Computed values

TASK predicts that interstitial O near the interface of amorphous HfO2 on amorphous SiO2 (5.3 Å into the amorphous HfO2 from interface 1, bonded to 2 O at charge +2, bonded to 3 Hf at charge -2) (remark: one site in one model; a metastable level in HSE06; the glass itself may hold the carrier; the same calculation in HSE06 missed its lab check) has a trap energy ET − EV for the +2/+1 transition, with respect to the a-HfO2 valence band of 0.24 eV.